DFT results

According to PBE+D4, Cd2SSe (space group P3m1, trigonal) (biaxially strained by +0.75% in the (0001) plane) has a strain energy of 0.755 meV/atom and an average in-plane stress (tensile positive) of 0.617 GPa.
According to PET-OMat-S (machine-learned potential), alpha-silicon nitride (under +4.5% shear between [1-100] and [0001]) has a strain energy of 8.354 meV/atom and a shear stress τ of 5.698 GPa.
At the rigid-ion Morse (force field) level, tetragonal perovskite barium titanate (+1.5% biaxial (001) strain at constant perpendicular cell length) (remark: doubtful) shows a strain energy of 6.113 meV/atom and an average in-plane stress (tensile positive) of 4.890 GPa.
According to SevenNet-l3i5+D3(BJ) (machine-learned potential), rhombohedral molybdenum disulfide (biaxially strained by +1.5% in the (0001) plane) has a strain energy of 6.326 meV/atom and an average in-plane stress (tensile positive) of 3.778 GPa.
According to PET-MAD-S 1.6 (machine-learned potential), In2GaN3 (space group Cm, monoclinic) (biaxially strained by -1% in the (010) plane) has a strain energy of 2.316 meV/atom and an average in-plane stress (tensile positive) of -2.687 GPa.
According to PBE, Ca2In2O5 (space group Ima2, orthorhombic) (biaxially strained by -0.5% in the (001) plane) has a strain energy of 0.429 meV/atom and an average in-plane stress (tensile positive) of -1.033 GPa.
According to PBE, Zn3P2O8 (space group C2/c, monoclinic) (+2.4% strain applied along the [001] axis) has a strain energy of 0.857 meV/atom and a longitudinal stress in uniaxial tension (+) or compression (−) of 1.064 GPa.
At the EAM (force field) level, Fe2W Laves phase (under +1.2% shear between [0001] and [1-100]) shows a strain energy of 0.518 meV/atom and a shear stress τ of 1.081 GPa.
At the LDA level, Y3In5N8 (space group Cmm2, orthorhombic) (biaxially strained by -1.2% in the (001) plane) shows a strain energy of 4.740 meV/atom and an average in-plane stress (tensile positive) of -4.674 GPa.
According to PET-OMAD-S (machine-learned potential), PtCuAl3 (space group P3m1) (+2% biaxial strain in the (0001) plane, other dimensions held) has a strain energy of 10.14 meV/atom and an average in-plane stress (tensile positive) of 5.142 GPa.
According to PET-OMAD-S (machine-learned potential), hcp silver (space group P6_3/mmc, hexagonal) (-0.5% strain applied along the [0001] axis) has a strain energy of 0.186 meV/atom and a longitudinal stress in uniaxial tension (+) or compression (−) of -0.667 GPa.
According to PBE+SOC, Sn3PbSe2Te2 (space group I4/mmm) (+1.5% biaxial strain in the (001) plane) has a strain energy of 4.932 meV/atom and an average in-plane stress (tensile positive) of 1.646 GPa.
According to PBEsol, rock-salt yttrium nitride (+1.6% strain applied along the [110] axis) has a strain energy of 3.277 meV/atom and a longitudinal stress in uniaxial tension (+) or compression (−) of 4.761 GPa.
At the r²SCAN level, HfRhGe (space group P-62m, hexagonal) (biaxially strained by +2.25% in the (0001) plane) (remark: doubtful) shows a strain energy of 10.35 meV/atom.
According to vdW-DF2, a 2D sheet of gallium selenide (+1.5% equibiaxial in-plane strain) has a strain energy of 3.413 meV/atom and an average in-plane stress σ_2D (+ tensile, − compressive) of 1.023 N/m.
At the PBEsol level, a sheet of Hf2TiSnS8 (+3.2% biaxial strain in its plane) shows a strain energy of 19.70 meV/atom and an average in-plane stress σ_2D (+ tensile, − compressive) of 2.605 N/m.